DFT results

* hexagonal barium silicide (BaSi₂) (space group P6/mmm), (112̄0) surface plane, 10.2 Å slab: LDA mean distance to the nearest neighbour 2.700 Å, distance between the film's outermost nuclei 8.652 Å, shortest distance between two atoms 2.342 Å
* MoFe2B4 (space group Immm), (001) surface, 12.5 Å film: PBEsol mean distance to the nearest neighbour 1.935 Å, distance between the film's outermost nuclei 10.81 Å, shortest distance between two atoms 1.779 Å
* (010) monoclinic SnCdNa₂Se₄ surface (space group C2/m), 4.0 Å slab: PBEsol mean distance to the nearest neighbour 2.648 Å, distance between the film's outermost nuclei 2.559 Å, shortest distance between two atoms 2.544 Å
* Pt3Ag2 (space group C2/m), (001) surface, 13.5 Å film: r2SCAN mean distance to the nearest neighbour 2.744 Å, distance between the film's outermost nuclei 12.74 Å, shortest distance between two atoms 2.706 Å
* (001) monoclinic Mo₅W₂ surface (space group C2/m), 5.2 Å slab: PBE mean distance to the nearest neighbour 2.562 Å, distance between the film's outermost nuclei 4.167 Å, shortest distance between two atoms 2.541 Å
* (110) tetragonal NiCoFe₂ surface (space group P4/mmm), 6.2 Å slab: PBE mean distance to the nearest neighbour 2.410 Å, distance between the film's outermost nuclei 4.190 Å, shortest distance between two atoms 2.352 Å
* WC (space group Cmcm), (001) surface, 7.4 Å film: PBEsol mean distance to the nearest neighbour 2.041 Å, distance between the film's outermost nuclei 5.936 Å, shortest distance between two atoms 1.988 Å
* SnPd, (010)-oriented film, thickness ~8 Å, Pt replacing the outermost Pd atoms: PBE mean distance to the nearest neighbour 2.674 Å, height between the outermost atoms 6.321 Å, distance from a replaced site to the nearest atom of the rest of the film 2.640 Å
* (001) CaC2-type barium dioxide surface, 13.8 Å slab: PBE mean distance to the nearest neighbour 1.907 Å, distance between the film's outermost nuclei 11.96 Å, shortest distance between two atoms 1.501 Å
* C49 TiSi2 (space group Cmcm), (001) surface, 3.6 Å film: PBEsol mean distance to the nearest neighbour 2.441 Å, distance between the film's outermost nuclei 1.971 Å, shortest distance between two atoms 2.359 Å
* CoMnP2 (space group Pmn21), (010) surface, 10.2 Å film: PBEsol (remark: doubtful) mean distance to the nearest neighbour 2.211 Å, distance between the film's outermost nuclei 9.361 Å, shortest distance between two atoms 2.188 Å
* (001) rocksalt hafnium(IV) carbide surface (space group Fm3̄m), 4.6 Å slab: LDA mean distance to the nearest neighbour 2.175 Å, distance between the film's outermost nuclei 2.191 Å, shortest distance between two atoms 2.175 Å
* MoP, (10-10) film, about 8 Å thick, with As for the outermost P: LDA mean distance to the nearest neighbour 2.380 Å, height between the outermost atoms 7.826 Å, distance from a replaced site to the nearest atom of the rest of the film 2.586 Å
* Tc (space group Fm-3m), (001) surface, 15.5 Å film: PBE mean distance to the nearest neighbour 2.680 Å, distance between the film's outermost nuclei 13.32 Å, shortest distance between two atoms 2.628 Å
* (110) Heusler Pd₂LiGe surface, 4.2 Å slab: r2SCAN mean distance to the nearest neighbour 2.600 Å, distance between the film's outermost nuclei 3.154 Å, shortest distance between two atoms 2.537 Å
* ferrite (elemental iron), (110) surface plane, 16.0 Å slab: PBE mean distance to the nearest neighbour 2.444 Å, distance between the film's outermost nuclei 13.99 Å, shortest distance between two atoms 2.442 Å
* zinc-blende GaAs (space group F-43m), (110) surface, 16.0 Å film: PBEsol mean distance to the nearest neighbour 2.453 Å, distance between the film's outermost nuclei 14.58 Å, shortest distance between two atoms 2.435 Å
* (100) orthorhombic NiPdSi₂ surface (space group Pmn2₁), 6.8 Å slab: PBEsol mean distance to the nearest neighbour 2.282 Å, distance between the film's outermost nuclei 4.990 Å, shortest distance between two atoms 2.210 Å
* (112̄0) trigonal Cd₂SSe surface (space group P3m1), 8.4 Å slab: PBEsol mean distance to the nearest neighbour 2.502 Å, distance between the film's outermost nuclei 6.929 Å, shortest distance between two atoms 2.442 Å
* monoclinic Bi₂SbGaTe₆ (space group Cm), 2D form, 2-layer stack: rev-vdW-DF2 mean distance to the nearest neighbour 2.945 Å, height between the outermost atoms 17.83 Å, mean spacing of the layers 10.22 Å
* (0001) hexagonal Sn₃Hg surface (space group P6₃/mmc), 8.2 Å slab: PBEsol mean distance to the nearest neighbour 3.185 Å, distance between the film's outermost nuclei 6.120 Å, shortest distance between two atoms 3.147 Å
* (100) monoclinic Ti₂Hf₃N₅ surface (space group C2/m), 9.1 Å slab: PBE mean distance to the nearest neighbour 2.092 Å, distance between the film's outermost nuclei 7.845 Å, shortest distance between two atoms 2.019 Å
* (101̄0) rhombohedral AlInSe₃ surface (space group R32), 3.9 Å slab: PBE mean distance to the nearest neighbour 2.513 Å, distance between the film's outermost nuclei 3.035 Å, shortest distance between two atoms 2.417 Å
* (010) monoclinic Sn₂Ge₂SeTe₃ surface (space group Cm), 8.6 Å slab: PBE mean distance to the nearest neighbour 2.776 Å, distance between the film's outermost nuclei 6.658 Å, shortest distance between two atoms 2.619 Å